Calculated properties

crystal, system, method, remark, result
HfO2/SiO2 on Si(110), Hf atom (bonded to 7 O at 2.04 to 2.67 Å; 3.4 Å from the defect's centre; 2.3 Å into the amorphous HfO2 from the SiO2/HfO2 interface nearest the channel's upper face) at an O vacancy (charge +2; 3.5 Å into the amorphous HfO2 from the SiO2/HfO2 interface nearest the channel's upper face) in a stack, r2SCAN ΔSCF on HSE06 geometries, atoms' shifts narrowly missed their lab check; one small model of the interface; includes a wider rearrangement of the stack; atoms move off their sites; the defect has rebonded away from its first site; a final state kept from drawing electrons into an empty level; the frozen core made Hf's shifts 21% too large in test molecules, core-level Hf 4f binding-energy shift (relative to the mean line inside the amorphous HfO2 without the defect) 1.22 eV
amorphous HfO2 on monolayer WS2, Hf atom (bonded to 6 O at 1.96 to 2.30 Å; 1.9 Å from the defect's centre; 2.2 Å into the amorphous HfO2 from the interface) at an O vacancy (charge +2; 1.1 Å into the amorphous HfO2 from the interface) in a stack, r2SCAN ΔSCF on HSE06+D3(BJ) geometries, atoms' shifts narrowly missed their lab check; one small model of the interface; atoms move off their sites; the defect has rebonded away from its first site; the frozen core made Hf's shifts 21% too large in test molecules, core-level Hf 4f binding-energy shift (relative to the same atom without the defect) 0.93 eV
HfO₂/Si(001) interface, Hf atom (bonded to 5 O at 2.02 to 2.18 Å; 2.1 Å from the defect's centre; 2.5 Å into the amorphous HfO2 from the interface) at an O vacancy (charge 0; 2.7 Å into the amorphous HfO2 from the interface) in a stack, PBEsol ΔSCF on HSE06 geometries, atoms' shifts narrowly missed their lab check; one small model of the interface; the frozen core made Hf's shifts 21% too large in test molecules, core-level Hf 4f binding-energy shift (relative to the same atom without the defect) -0.37 eV; initial-state part of the Hf 4f shift (relative to the same atom without the defect) 0.01 eV; final-state (screening) part of the Hf 4f shift (relative to the same atom without the defect) -0.38 eV
a-HfO₂ on a-SiO₂, Hf atom (bonded to 5 O at 1.95 to 2.16 Å and 1 H at 2.04 Å; bonded to the added H; 0.6 Å into the amorphous HfO2 from the interface) at an O vacancy with added H (charge -1; 1.5 Å into the amorphous HfO2 from the interface) in a stack, r2SCAN ΔSCF on HSE06 geometries, atoms' shifts narrowly missed their lab check; one small model of the interface; the frozen core made Hf's shifts 21% too large in test molecules, core-level Hf 4f binding-energy shift (relative to the mean line inside the amorphous HfO2 without the defect) -0.22 eV
amorphous HfO2 on amorphous InGaZn4O7, Hf atom (bonded to 5 O at 1.99 to 2.16 Å; 2.4 Å from the defect's centre; 0.4 Å into the amorphous HfO2 from the interface) at an O vacancy (charge +2; 0.6 Å into the amorphous InGaZn4O7 from the interface) in a stack, r2SCAN ΔSCF on HSE06 geometries, atoms' shifts narrowly missed their lab check; one small model of the interface; includes a wider rearrangement of the stack; the frozen core made Hf's shifts 21% too large in test molecules, core-level Hf 4f binding-energy shift (relative to the mean line inside the amorphous HfO2 without the defect) 0.42 eV
HfO2/SiO2 on Si0.5Ge0.5(001) strained to Si, Hf atom (bonded to 6 O at 1.95 to 2.48 Å; 0.8 Å into the amorphous SiO2 from the SiO2/HfO2 interface nearest the channel's lower face) in a stack, r2SCAN ΔSCF on HSE06 geometries, atoms' shifts narrowly missed their lab check; one small model of the interface; the alloy is an ordered stand-in; a final state kept from drawing electrons into an empty level; the frozen core made Hf's shifts 21% too large in test molecules; includes this model's interface dipole, core-level Hf 4f binding-energy shift (relative to the mean line inside the amorphous HfO2) 0.46 eV
TiN(001)/m-HfO₂(010)/TiN(001) stack with 7.5 extra O atoms per nm², Hf atom (bonded to 6 O at 1.94 to 2.23 Å; 2.9 Å from the defect's centre; 3.0 Å into the monoclinic HfO2(010) from the electrode's outer plane) at H on O's site (2.0 Å into the monoclinic HfO2(010) from the electrode's outer plane) in a stack, r2SCAN ΔSCF, atoms' shifts narrowly missed their lab check; one small model of the interface; includes a wider rearrangement of the stack; atoms move off their sites; the shift's zero is unsure by a few tenths of an eV; the frozen core made Hf's shifts 21% too large in test molecules, core-level Hf 4f binding-energy shift (relative to the mean line 3 to 5.5 Å from the metal in the monoclinic HfO2(010) without the defect) -0.18 eV